Computed values

gaseous Cu(MeCp)2, name: bis(methylcyclopentadienyl)copper | ωB97M-V//ωB97X-D3(BJ) | change in the anion's energy on relaxing from the neutral's geometry -0.34 eV